{"compound": "AlMe2Cl adsorbed on a free monolayer of MoS2", "system": "coverage 0.72 per nm², intact", "method": "RPBE-D3//r²SCAN+rVV10", "remark": "not checked against measurements", "adsorption energy referenced to ½ [Me2AlCl]2 [eV]": -0.05}